DFT results

| formula | symmetry | case | functional | remark | result |
|---|---|---|---|---|---|
| aqueous [MoF$_5$(H$_2$O)]⁻ ion | - | spin-1 octahedral complex | ωB97M-V/SMD//B3LYP-D4 with no outer waters | - | lowest Mo–F WBI 0.54; largest WBI among the Mo–F bonds 0.60; Mo–OH₂ bond order (Wiberg) 0.29 |
| interstitial F in amorphous In-Zn oxide (In:Zn = 1:1) | - | at a site where it rests at charge -1 as a fluoride ion, with F bonded to Zn at 2.00 Å, Zn at 2.11 Å, Zn at 2.27 Å, Fermi level at the conduction band minimum, against ½F2 | DD-PBE0 | a learned potential made the glass; not checked against measurements; one site in one model | E$_f$ (q = -1) -2.78 eV |
| a-SiO$_2$ (4.1 OH/nm²) | - | C atom (in C4H10AlO; bonded to 3 H and C; one of 2 alike) of reacted AlMe2(OiPr) (split into C4H10AlO (on O) and CH3 (on Si)), adsorption density 0.69 nm⁻² | r2SCAN ΔSCF on r2SCAN+rVV10 geometries | not checked against measurements; one small patch, and a learned potential made the glass; the surface is metastable, as it has a lower form; other products may be lower | C 1s binding energy minus that of C bonded to 3 H and one C in gaseous AlMe2(OiPr) 0.02 eV; initial-state part of the C 1s shift (relative to C bonded to 3 H and C in gaseous AlMe2(OiPr)) 0.68 eV; final-state (screening) part of the C 1s shift (relative to C bonded to 3 H and C in gaseous AlMe2(OiPr)) -0.66 eV |
| gaseous IrCp(N2) | - | name: (cyclopentadienyl)(dinitrogen)iridium | PBE0-D3(BJ)//ωB97X-D3(BJ) | the singlet is spin-contaminated, so the true gap is probably about twice this | S–T gap E$_{singlet}$ − E$_{triplet}$ (without ZPVE) 0.17 eV |
| gas-phase dissociative ionization e⁻ + HfEtCl3 → HfEtCl2 + Cl⁺ + 2 e⁻ | - | - | CCSD(T)//ωB97X-D3(BJ) | not checked against measurements | minimum energy thermochemically required for the reaction at 0 K 18.33 eV |
| bare Ir(111) | - | O atom (bonded to 2 O, and to Ir of the surface) of intact adsorbed O3, coverage 0.98 per nm² | r2SCAN+rVV10 | at best metastable, as a reacted form is lower | bond distance R(O–O) 1.45 Å; distance from adsorbate O to the bonded surface Ir atom 2.32 Å; height along the surface normal, measured from the adsorbate-free slab's topmost heavy atom 2.1 Å |
| a 2-atom Co cluster on monolayer h-BN | - | lowest heaped or upright form | r2SCAN+rVV10 | - | shortest Co-Co distance in the cluster 2.17 Å; nearest-neighbor distance to a surface B atom 2.26 Å; q$_B$(cluster) 0.14 e; net spin magnetization of the cluster by Hirshfeld partitioning 4.0 μB; adhesion energy of the cluster to the support, without cluster relaxation energy (positive = attractive) 1.19 eV |
| melt-quenched amorphous InGaZnO$_4$ (quench rate 3 K/ps) | - | O atom (bonded to 3 In; 3.68 Å from the defect) at an O vacancy (charge 0; the missing O was bonded to 1 In, 1 Ga and 1 Zn; nearest metals Ga at 1.5 Å, Zn at 1.8 Å, In at 1.8 Å, In at 3.4 Å and Zn at 3.4 Å) | LAK on r2SCAN geometries | such values missed their lab check; a learned potential made the glass | ¹⁷O quadrupole coupling constant (C_Q) 3.75 MHz |
| In-substituted AlN in the rocksalt structure (In cation-site fraction 16.7%) | - | stress-free, Al$_{40}$In$_8$N$_{48}$ SQS supercell, one configuration | GGA-PBEsol | the same calculation in r2SCAN+rVV10 missed its lab check | total energy relative to the wurtzite structure 405.1 meV per formula unit |
| an O vacancy near the interface of amorphous Al2O3 on amorphous SiO2 | - | 0.6 Å into the amorphous Al2O3 from interface 1, at a site bonded to 1 Al + 1 Si | TASK | one site in one model; a metastable level in HSE06; the same calculation in HSE06 missed its lab check | +1/0 CTL referenced to the VBM of amorphous Al$_2$O$_3$ 1.49 eV |
| gaseous GeMe2Cl | - | name: chlorodimethylgermanium | B2GP-PLYP-D3(BJ)//ωB97X-D3(BJ) | not checked against measurements | vertical ionisation energy (VIE) 7.97 eV; AIE 6.89 eV; electron affinity (vertical) 1.15 eV; electron affinity (adiabatic) 1.98 eV; VDE (anion) 2.58 eV |
| zinc-blende Si$_{0.5}$Ge$_{0.5}$ | F$\bar{4}$3m, #216 | C-vacancy pair ($\mathrm{C_{Si}}$–$\mathrm{V_{Si}}$), ordered compound, not a random alloy, M$_{tot}$(q = +1) = 1 μB, M$_{tot}$(q = 0) = 0 μB | HSE06 hybrid DFT | the same atoms are lower as another defect; the spin is unsure; may be a broken-symmetry spin state; such energies were too low in their lab check | vertical emission energy for radiative capture of an electron by the defect in charge state +1 0.87 eV; vertical optical ionization energy, hole to the valence band, initial charge state +1 0.22 eV |
| doubly H-occupied O vacancy in amorphous indium gallium zinc oxide (In:Ga:Zn = 1:1:4) | - | average over sites | HISS | a learned potential made the glass; not checked against measurements | E$_{CBM}$ - E(+2/0) -0.05 eV; (+2/0) charge transition level below the conduction band minimum, after any downhill hop in each charge state 0.03 eV |
| Janus 2H WSSe monolayer (no substrate) with substitutional Mo_W | - | - | rev-vdW-DF2 | not checked against measurements | E$_{form}$ (neutral) relative to body-centered cubic Mo and W -0.30 eV |
| zinc-blende InP | F-43m | vacancy of In, charge -1, spin 1, about C2v symmetry, nucleus: P with 4 In at 2.56 to 2.57 Å, 4.08 Å from the atom with the most spin, mean of 2 alike | PBEsol on HSE06 geometries | a lower, rearranged state exists; the ground state is unsure | Voronoi atomic spin population ρ 0.047 electrons |
| gas-phase reaction [Sc(nPr)3]2 → 2 Sc(nPr)3 | - | - | r2SCAN-D4//PBE0-D3(BJ) | not checked against measurements | dissociation enthalpy at 298 K 175.6 kJ mol⁻¹ |
| hydroxylated monoclinic ZrO$_2$($\bar{1}$11), with 4.5 bridging OH per nm², after replacing 1.5 OH per nm² by F | - | A = 1.33 nm² per surface cell | r2SCAN+rVV10 | - | mean Bader charge before modification of surface Zr bonded to 1 F of the added atoms 2.67 e; mean QTAIM (Bader) atomic charge of surface Zr in the modified surface, 1 added F attached 2.69 e; mean Zr–O back-bond length before modification, for back bonds that stay intact, surface Zr bonded to 1 of the added F 2.177 Å; average backbond length to O after the modification for surface Zr bound to 1 of the added F (intact backbonds only) 2.179 Å |
| interstitial O near the interface of amorphous SiO2 on amorphous InGaZnO4 | - | 6.2 Å into the amorphous InGaZnO4 from interface 2, bonded to 1 In + 1 O + 1 Zn at charge +2, bonded to 2 Ga + 1 In + 1 Zn at charge -2 | r2SCAN meta-GGA | one site in one model; shallow levels aren't counted; includes a wider rearrangement of the stack; the defect moves or rebonds away from this site; its depth differs with its charge | q(E$_F$ = E$_{VBM}$), a-InGaZnO$_4$ 2 e; stable charge state with the Fermi level at the conduction band minimum of a-InGaZnO$_4$ -2 e |
| silicon (110) passivated with hydrogen except at the sites involved | - | reaction SiH2CH3* + H* → SiH2* + CH4(g) (elimination from an adsorbed fragment; the group's CH3 leaves with the other site's H) at two bonded surface atoms (Si-SiH2CH3 and Si-H), lateral cell size 1.25 nm² | transition-state theory on RPBE//r2SCAN+rVV10 | not checked against measurements | common logarithm of the barrier-crossing rate coefficient in s⁻¹ at 400 °C -6.5; common logarithm of the barrier-crossing rate coefficient in s⁻¹ at 600 °C -1.9; common logarithm of the barrier-crossing rate coefficient in s⁻¹ at 800 °C 1.0; common logarithm of the barrier-crossing rate coefficient in s⁻¹ at 1000 °C 3.0 |
| AlCl3 adsorbed on bare Ni(111) | - | coverage 1.20 per nm², intact | vdW-DF2 | the same calculation in r2SCAN+rVV10 missed its lab check; at best metastable, as a reacted form is lower in r2SCAN+rVV10 | E$_{ad}$ referenced to 0.5 Al$_2$Cl$_6$ -0.57 eV |
| amorphous InGaZnO_x (In/Ga/Zn molar ratio 1/1/2) | - | Zn atom (bonded to 5 O; 3.28 Å from the defect) at an O vacancy holding one H (charge +1; as H on metal; the missing O was bonded to 2 In and 2 Zn; nearest metals Zn at 1.9 Å, In at 2.1 Å, In at 2.5 Å, Zn at 3.0 Å and Ga at 3.4 Å) | LAK on r2SCAN geometries | such values missed their lab check; a learned potential made the glass | ⁶⁷Zn quadrupolar coupling constant C_Q -28.1 MHz |
| layered hexagonal (held flat) AlN with B on 8.33% of the cation sites, with the dopants confined to every second basal plane | - | stress-free, Al44B4N48 cell | r2SCAN+rVV10 | not checked against measurements | a lattice parameter 3.228 Å; lattice parameter c 4.213 Å |
| cyclo[CH(CH$_2$CH$_3$)CH$_2$CH$_2$CH$_2$CH$_2$](ads) on Ru(10$\bar{1}$1) | - | - | detailed balance with unit sticking on rev-vdW-DF2 | this method missed its lab check on binding energies | desorption rate constant at 200 °C, log10(k/s⁻¹) 6.9; desorption rate constant at 300 °C, log10(k/s⁻¹) 8.6; desorption rate constant at 400 °C, log10(k/s⁻¹) 9.7 |
| β-Si3N4 | P63/m | Si on N's site next to a vacancy of N, on the N site with 3 Si neighbours at a mean 1.73 Å and the N site with 3 Si neighbours at a mean 1.74 Å, net spin 0 μB at charge 0 and 1 μB at charge -1, in a metastable form at charge -1 | HSE06 hybrid DFT | one charge is never the lowest (negative U) | E(0/-1) - E$_{VBM}$ 3.75 eV; E$_{CBM}$ - E(0/-1) 2.02 eV |
| 4H-SiC | P63mc | Ba on C's site, on the 2b site with 4 Si neighbours at a mean 1.88 Å, in the growth that favours it most, with chemical potentials relative to the elements of -0.74 eV for Ba and -0.28 eV for C | r2SCAN with HSE06 band edges | not converged with the cell's size; not checked against measurements | E$_f$(q = +2, E$_F$ = E$_{VBM}$) 9.58 eV; E$_f$(q = +1, E$_F$ = E$_{VBM}$) 11.53 eV; E$_f$(q = 0, E$_F$ = E$_{VBM}$) 13.64 eV; E$_f$(q = -1, E$_F$ = E$_{VBM}$) 16.09 eV; E$_f$(q = -2, E$_F$ = E$_{VBM}$) 18.82 eV; E$_{form}$ (E$_F$ at midgap) 12.72 eV |
| interstitial H near the interface of Al2O3 on Al0.25Ga0.75N(0001) | - | 2.4 Å into the amorphous Al2O3 from interface 1, the Ga face, (0001), of Al0.25Ga0.75N against Al2O3, bonded to 1 O at charge +1, bonded to 3 Al at charge -1 | r2SCAN meta-GGA | one site in one model; its depth differs with its charge; the same calculation in HSE06 missed its lab check | disproportionation energy U_eff for 2 D^q → D^(q+1) + D^(q−1), q = 0 -3.04 eV |
| elementary step CH$_3$CH(CH$_3$)CH$_3$* + * → CH$_3$C(CH$_3$)CH$_3$* + H* on tetragonal WSi$_2$(112) with Si termination | - | - | harmonic transition-state theory on RPBE//rev-vdW-DF2 | the reactant is unbound in this method, so this means little | base-10 logarithm of the forward reaction rate constant in s⁻¹ at 200 °C -4.0; base-10 logarithm of the forward reaction rate constant in s⁻¹ at 300 °C -1.2; base-10 logarithm of the forward reaction rate constant in s⁻¹ at 400 °C 0.7 |
| amorphous In-Ga-Zn oxide (In:Ga:Zn = 1:3:6) | - | O atom (bonded to 2 In and 1 Zn; to 1 In, 1 Ga and 2 Zn without the defect; 2.03 Å from the defect) at an O vacancy (charge +2; the missing O was bonded to 2 In, 1 Ga and 1 Zn; nearest metals In at 2.0 Å, Zn at 2.2 Å, Ga at 2.3 Å, In at 2.7 Å and Zn at 3.3 Å) | r2SCAN meta-GGA | not checked against measurements; a learned potential made the glass; includes a lasting rearrangement of the glass; without the cell's charged background, about 0.2 eV higher per unit of positive charge; with the core hole its sign may differ | O 1s binding energy shift without final-state effects, relative to the O average in the defect-free film -0.02 eV; initial-state O 1s core-level shift (CLS) from the same atom's binding energy in the pristine structure 0.35 eV |
| bare α-Al$_2$O$_3$ (0001) substrate | - | C atom (bonded to 2 C and F; one of 2 alike) of intact adsorbed hexafluorobutadiene, adsorption density 0.73 nm⁻² | HSE06 ΔSCF on r2SCAN+rVV10 geometries | its lab check passed, but had no case like this | binding energy E$_b$ of the carbon 1s level with respect to the vacuum level of the surface without adsorbates (calibrated to one measured line) 292.34 eV |
| H⁻ formation from gaseous SiH$_2$I$_2$ by electron-induced ion-pair dissociation, leaving SiHI$_2$⁺ | - | - | PBE0-D3(BJ)//ωB97X-D3(BJ) | not checked against measurements | minimum energy thermochemically required for the reaction at 0 K 10.34 eV |
| GaAs(110) (initially clean) + 6.7 HF(ads) per nm² | - | A = 1.35 nm² per surface cell | r2SCAN+rVV10 | - | average Bader charge on added H atoms coordinated to 1 As -0.11 e; r(H-As), average bond length for added H atoms bonded to 1 As 1.500 Å |
| Mg/Ta co-substituted wurtzite AlN with cation-site fractions of 25% Mg and 12.5% Ta | - | (0001) film, in-plane biaxial strain -2%, a single quasi-random Al$_{30}$Mg$_{12}$Ta$_6$N$_{48}$ configuration | GGA-PBEsol | not checked against measurements | longitudinal wave velocity along the c axis at constant electric displacement 8.05 km/s |